Simulation summary

[WC] δ-AuSn: density of states within about 0.4 eV of the Fermi level = 0.338 states/eV per atom
[HSE06] epsilon-TiO, Nb_Ti center (3-fold site), 1 in 18 (remark: doubtful: the average over energy may be far from the value at the Fermi level itself, and can even change the other way): density of states within about 0.4 eV of the Fermi level = 0.198 states/eV per atom
[HSE06] Ta2Ru [Cmcm, No. 63], v_Ta (q = 0) center (next to 4 Ru and 10 Ta), 36-atom cell: density of states within about 0.4 eV of the Fermi level = 0.475 states/eV per atom
[r2SCAN+SOC] AuAg14Bi [Amm2], neutral Bi-on-Ag antisite (site 5 of 7), 32-atom cell: density of states within about 0.4 eV of the Fermi level = 0.258 states/eV per atom
[SCAN+rVV10] Ba2AuS3 [C2/m, No. 12]: density of states within about 0.4 eV of the Fermi level = 0.090 states/eV per atom
[HSEsol] Pt4GeSi [P4/mmm, No. 123], Sn_Ge center, 1 in 4: density of states within about 0.4 eV of the Fermi level = 0.219 states/eV per atom
[mBEEF] FeB [Cmcm, No. 63], Li_Fe center, 1 in 12: density of states within about 0.4 eV of the Fermi level = 0.436 states/eV per atom, spin polarisation near the Fermi level = -40.09 %, net spin moment of the cell = 19.31 μB, largest spin moment on one atom = 2.076 μB
[HSEsol] Ni3Ge [P6_3/mmc, No. 194]: density of states within about 0.4 eV of the Fermi level = 0.412 states/eV per atom
[PBEsol] IrAgBi2O8 [P2/m, No. 10], v_O (q = 0) center (site 2 of 3), 24-atom cell: density of states within about 0.4 eV of the Fermi level = 0.476 states/eV per atom
[PBEsol] Fe3Pt [R-3m, No. 166]: density of states within about 0.4 eV of the Fermi level = 0.782 states/eV per atom, spin polarisation near the Fermi level = -43.64 %, largest spin moment on one atom = 2.771 μB [experimental value: Fe3Pt (ordered fcc, Pm-3m): ordered moment = 2.7 μB (for Fe)]
[rev-vdW-DF2] Mg4Au6InHg [P2/m, No. 10]: density of states within about 0.4 eV of the Fermi level = 0.260 states/eV per atom
[optB86b-vdW] xifengite (Fe5Si3): density of states within about 0.4 eV of the Fermi level = 0.939 states/eV per atom, spin polarisation near the Fermi level = -37.55 %, largest spin moment on one atom = 1.747 μB [experimental value: ordered moment = 1.05 μB (Mn5Si3 type, for Fe, one of two inequivalent Fe sites)]
[HISS] ZrV4Mo [F-43m, No. 216], Cr_V center, 1 in 16: density of states within about 0.4 eV of the Fermi level = 0.776 states/eV per atom
[PBEsol] Ba3NbFe2O9 [P-3m1], neutral Ba vacancy (site 1 of 2), 30-atom cell (remark: doubtful: the average over energy may be far from the value at the Fermi level itself, and can even change the other way): density of states within about 0.4 eV of the Fermi level = 0.223 states/eV per atom, spin polarisation near the Fermi level = -5.87 %
[r²SCAN] Fe3CoPtNi3 [Fmmm, No. 69]: density of states within about 0.4 eV of the Fermi level = 0.633 states/eV per atom, spin polarisation near the Fermi level = -60.56 %, largest spin moment on one atom = 3.192 μB
[SCAN+rVV10] Ba4As [Pm-3m, No. 221]: density of states within about 0.4 eV of the Fermi level = 1.044 states/eV per atom